Simulation summary

We ran PBEsol on a nanosheet of ZrSnS4 (remark: doubtful: the gap is so narrow that the bands may be inverted) and found that its directionally averaged hole effective mass (harmonic mean) is 0.317 mₑ.

When Zr3TiO8 (space group #121) is calculated with PBE, the directionally averaged hole effective mass (harmonic mean) is 1.701 mₑ.

When InGaAsCl (space group #160) is calculated with rev-vdW-DF2, the directionally averaged hole effective mass (harmonic mean) is 0.277 mₑ.

When cubic Rb2AgSbCl6 is calculated with LDA, the directionally averaged hole effective mass (harmonic mean) is 0.314 mₑ.

We ran PBE+D3(BJ) on Li2GeTeO6 (space group #146) (+2% (0001) biaxial strain) and found that its directionally averaged hole effective mass (harmonic mean) is 2.399 mₑ.

We ran rev-vdW-DF2 on WMoSe2Te2 (space group #187) (+1.2% (0001) biaxial strain) and found that its directionally averaged hole effective mass (harmonic mean) is 0.615 mₑ, its strain-induced change in total energy is 3.557 meV/atom and its avg. in-plane stress (+ = tension) is 2.109 GPa.

We ran PBE on Sc4InN5 (space group I4/mmm) (+0.75% biaxial strain in the (001) plane) (remark: doubtful: the gap is so narrow that the bands may be inverted) and found that its directionally averaged hole effective mass (harmonic mean) is 0.374 mₑ.

We ran PBEsol on HfZrO4 (space group #4) (-1.2% (001) biaxial strain) (remark: doubtful) and found that its directionally averaged hole effective mass (harmonic mean) is 2.977 mₑ.

We ran optB88-vdW on tetragonal PbTiO3 (-1% (110) biaxial strain) and found that its directionally averaged hole effective mass (harmonic mean) is 0.498 mₑ, its strain-induced change in total energy is 1.818 meV/atom and its avg. in-plane stress (+ = tension) is -1.987 GPa.

When NaMn2InTe4 (space group #121) (+4.5% strain along [110], no Poisson relaxation) is calculated with PBE (remark: doubtful), the directionally averaged hole effective mass (harmonic mean) is 2.037 mₑ.

We ran vdW-DF-cx on GaIn2BN4 (space group #6) and found that its directionally averaged hole effective mass (harmonic mean) is 0.235 mₑ.

We ran rVV10 on HfGeTi2O8 (space group #25) (-3% (001) biaxial strain) and found that its directionally averaged hole effective mass (harmonic mean) is 2.422 mₑ, its strain-induced change in total energy is 22.99 meV/atom and its avg. in-plane stress (+ = tension) is -10.49 GPa.

We ran r²SCAN on PbCaHf2O6 (space group #123) and found that its directionally averaged hole effective mass (harmonic mean) is 0.541 mₑ.

We ran WC on HfGeO4 (space group #65) and found that its directionally averaged hole effective mass (harmonic mean) is 1.698 mₑ.

When GaAl2PAs2 (space group #119) (external pressure of 2 GPa) is calculated with TPSS, the directionally averaged hole effective mass (harmonic mean) is 0.244 mₑ.

We ran LDA on SrCaTiSnO6 (space group #82) (-1.5% (100) biaxial strain) (remark: doubtful) and found that its directionally averaged hole effective mass (harmonic mean) is 2.063 mₑ.

We ran PBE on Sr2HfSnO6 (space group #123) (remark: doubtful) and found that its directionally averaged hole effective mass (harmonic mean) is 1.361 mₑ.

When HfZr3O8 (space group #115) (+3.6% strain along [001], no Poisson relaxation) is calculated with PBE, the directionally averaged hole effective mass (harmonic mean) is 1.362 mₑ, the strain-induced change in total energy is 10.03 meV/atom and the uniaxial stress σ (positive in tension) is 7.407 GPa.

We ran r²SCAN+D3(BJ) on HfSnS4 (space group #164) (+1.6% strain along [11-20], no Poisson relaxation) (remark: doubtful) and found that its directionally averaged hole effective mass (harmonic mean) is 0.938 mₑ.

When Zn3InGaO6 (space group #160) (+3% strain along [0001], no Poisson relaxation) is calculated with PBE, the directionally averaged hole effective mass (harmonic mean) is 0.843 mₑ, the strain-induced change in total energy is 7.308 meV/atom and the uniaxial stress σ (positive in tension) is 6.518 GPa.

We ran PBEsol on Ga3P2N (space group #36) (under uniaxial strain of +1.6% in the [001] direction) and found that its directionally averaged hole effective mass (harmonic mean) is 0.317 mₑ, its strain-induced change in total energy is 2.842 meV/atom and its uniaxial stress σ (positive in tension) is 3.451 GPa.

When alpha-Al2O3 (-3.6% biaxial (0001) strain at constant perpendicular cell length) is calculated with LDA, the directionally averaged hole effective mass (harmonic mean) is 1.190 mₑ, the strain-induced change in total energy is 49.80 meV/atom and the avg. in-plane stress (+ = tension) is -28.01 GPa.

When GeSiO4 (space group F-43m) is calculated with PBE+SOC (remark: doubtful), the directionally averaged hole effective mass (harmonic mean) is 1.680 mₑ.

We ran GLLB-SC on Pb2ZrTiO6 (space group #99) (+2.4% (001) biaxial strain) and found that its directionally averaged hole effective mass (harmonic mean) is 0.694 mₑ.